Simulation summary

## elementary step CH3CH2I* ⟶ CH2CH2I* + H* on a Ru(0001) surface precovered with trimethylenemethane, C(CH2)3, at 2.9 nm⁻², 1.02 nm² cell, tmm: trimethylenemethane
optB88-vdW//rev-vdW-DF2 results
remark: the same calculation in rev-vdW-DF2 missed its lab check on clean surfaces' barriers; further bonds break past the saddle
forward barrier E_a,fwd, referenced to the adsorbed reactant: 1.15 eV
transition-state energy referenced to the vapor-phase reactant: 0.68 eV

## SiI2OH(ads) → SiI2(ads) + OH(ads) on hexagonal MoSi2(10-11) (Si termination)
RPBE//rev-vdW-DF2 results
forward barrier E_a,fwd, referenced to the adsorbed reactant: 0.11 eV

## reaction Rh(acac)(CO)2* → Rh(CH3C(O)CHC(CH2)O)(CO)2* + H* on Rh(100), acac: acetylacetonate
RPBE//rev-vdW-DF2 results
forward barrier E_a,fwd, referenced to the adsorbed reactant: 0.44 eV
transition-state energy referenced to the vapor-phase reactant: -0.88 eV

## reaction Al(CH3CH(CH2)CH3)(dmap)* → Al(CH3CH(CH2)CH3)* + dmap* on Al/Cu-terminated η2-CuAl(001) (axes b < c < a), dmap: 1-dimethylamino-2-propoxide
r2SCAN+rVV10//rev-vdW-DF2 results
remark: the same calculation in rev-vdW-DF2 missed its lab check; DFT didn't follow the whole path
forward barrier E_a,fwd, referenced to the adsorbed reactant: 1.59 eV

## the reaction H2* → 2 H* on Mo(321) precovered with 7.2 Br per nm², 1.11 nm² cell
r2SCAN+rVV10//rev-vdW-DF2 results
remark: the same calculation in rev-vdW-DF2 missed its lab check on clean surfaces' barriers
forward barrier E_a,fwd, referenced to the adsorbed reactant: 0.09 eV
E_a of the reverse step, with the products adsorbed apart as the reference: 1.47 eV
transition-state energy referenced to the vapor-phase reactant: -0.25 eV
coverage-induced shift of the transition-state energy from its clean-surface value, both relative to the gas phase: 0.31 eV

## *CH2CHCH → *CH2CCH + *H on Ni2Al3(10-11) (Al-terminated)
r2SCAN+rVV10//rev-vdW-DF2 results
remark: the same calculation in rev-vdW-DF2 missed its lab check
forward barrier E_a,fwd, referenced to the adsorbed reactant: 1.16 eV

## reaction SiH2I2* → SiH2I* + I* on Si-terminated IrSi(011) (axes b < a < c) precovered with 2.5 CH2CHCH2 per nm², 1.57 nm² of surface per periodic cell
rev-vdW-DF2 results
remark: this method missed its lab check on clean surfaces' barriers; it may split as it lands; the saddle is mainly another motion than the bond's breaking
forward barrier E_a,fwd, referenced to the adsorbed reactant: 0.74 eV

## the reaction SiFI2* → SiI2* + F* on Co/Si-terminated CoSi2(110)
r2SCAN+rVV10//rev-vdW-DF2 results
remark: the same calculation in rev-vdW-DF2 missed its lab check
forward barrier E_a,fwd, referenced to the adsorbed reactant: 0.88 eV

## CH3CH2I* → C2H5* + I* on Ir(111) with 1.9 hfac ligands per nm² preadsorbed, 1.61 nm² cell, hfac: hexafluoroacetylacetonate
optB88-vdW//rev-vdW-DF2 results
remark: the same calculation in rev-vdW-DF2 missed its lab check on clean surfaces' barriers; further bonds break past the saddle
forward barrier E_a,fwd, referenced to the adsorbed reactant: 0.38 eV
E_a of the reverse step, with the products adsorbed apart as the reference: 1.43 eV

## surface Al(CH3)2Cl splitting into Al(CH3)Cl and CH3, all adsorbed, on Al/Sc-terminated Al3Sc(111) precovered with 4.3 N(CH3)2 per nm², 1.16 nm² of surface per periodic cell
RPBE//rev-vdW-DF2 results
remark: the surface itself rearranges; the layer rearranges into a higher form than its reference, and a lower one may exist; an adsorbed state may be short-lived; the saddle has no imaginary mode on a rigid slab; the reactant is unbound in this method, so this means little
forward barrier E_a,fwd, referenced to the adsorbed reactant: 2.86 eV

## decomposition of chemisorbed or physisorbed Ti(CH3)2 to surface-bound Ti(CH2)(CH3) and H on Si/Ti-terminated Ti5Si3(0001)
r2SCAN+rVV10//rev-vdW-DF2 results
remark: the same calculation in rev-vdW-DF2 missed its lab check; run without spin, with rev-vdW-DF2's change with spin added; the program warned about an electronic state
forward barrier E_a,fwd, referenced to the adsorbed reactant: 0.73 eV

## the reaction CoH(tmeda)Cl* → Co(tmeda)Cl* + H* on Co(0001), tmeda: tetramethylethylenediamine
rev-vdW-DF2 results
remark: this method missed its lab check; only an estimate, as no saddle converged
forward barrier E_a,fwd, referenced to the adsorbed reactant: 0.42 eV

## the reaction Ru(dmbd)(CO)3* → Ru(CO)3* + dmbd* on Al-terminated RuAl(100) precovered with 1.2 dmbd per nm², 1.61 nm² cell, dmbd: 2,3-dimethylbutadiene
r2SCAN+rVV10//rev-vdW-DF2 results
remark: the same calculation in rev-vdW-DF2 missed its lab check on clean surfaces' barriers
forward barrier E_a,fwd, referenced to the adsorbed reactant: 0.75 eV

## the reaction Al(CH3CH(CH2)CH3)2(EtCp)* → Al(CH3CH(CH2)CH3)(EtCp)* + CH3CH(CH2)CH3* on Al/Ir-terminated IrAl(110)
r2SCAN+rVV10//rev-vdW-DF2 results
remark: the same calculation in rev-vdW-DF2 missed its lab check; an adsorbate's ring lies on the surface, and has nearly left its metal; only an estimate, as no saddle converged
forward barrier E_a,fwd, referenced to the adsorbed reactant: 0.56 eV

## dissociation of adsorbed SiH2I2 into adsorbed SiH2I and adsorbed I on the Si-terminated (011) surface of PtSi (b < a < c setting) precovered with 17.7 Pt per nm², 1.58 nm² of surface per periodic cell
RPBE//rev-vdW-DF2 results
remark: an adsorbed state may be short-lived; it may split as it lands; the saddle is mainly another motion than the bond's breaking; further bonds break past the saddle
forward barrier E_a,fwd, referenced to the adsorbed reactant: 0.14 eV

## Ta(CH3O)4(NH3)* → Ta(CH3O)3(NH3)* + CH3O* on the N-terminated ε-TaN(10-11) surface
r2SCAN+rVV10//rev-vdW-DF2 results
remark: the same calculation in rev-vdW-DF2 missed its lab check; the barrier may be too low, as DFT didn't follow the whole path
forward barrier E_a,fwd, referenced to the adsorbed reactant: 0.41 eV